Calculated properties

HfO2(-111) (monoclinic, hydroxylated, 2.3 terminal OH nm⁻² + 2.3 bridging OH nm⁻²), F atom (bonded to Mo; F-Mo 1.86 Å) of intact adsorbed MoF6, surface coverage 0.76 nm⁻² by PBEsol ΔSCF on r2SCAN+rVV10 geometries (remark: not checked against measurements; partly dissociated, with a bond stretched by over 18%) => F 1s core-electron binding energy shift (ΔCEBE) relative to F bound to Mo in an isolated MoF6 molecule -3.41 eV
bare a-Al2O3 surface, F atom (bonded to H, and to Al of the surface; donating an H bond to O) of intact adsorbed HF, surface coverage 0.90 nm⁻² by HSE06 ΔSCF on r2SCAN+rVV10 geometries (remark: not checked against measurements; one small patch, and a learned potential made the glass; at best metastable, as a reacted form is lower) => F 1s core-electron binding energy shift (ΔCEBE) relative to F bound to H in an isolated HF molecule -1.81 eV
α-cristobalite SiO2(101) with 4.9 single silanols per nm², F atom (bonded to Si of the surface) of reacted XeF2 (split into FHOXe (with OH from the slab, with no bond to the surface) and F (on Si)), coverage 0.61 per nm² by r2SCAN ΔSCF on r2SCAN+rVV10 geometries (remark: not checked against measurements; other products may be lower) => F 1s core-electron binding energy shift (ΔCEBE) relative to F bound to Xe in an isolated XeF2 molecule 1.15 eV, initial-state contribution to the fluorine 1s chemical shift from fluorine bonded to xenon in XeF2 vapour 0.77 eV, F 1s final-state shift (screening part only) vs. Xe-bonded F in XeF2(g) 0.38 eV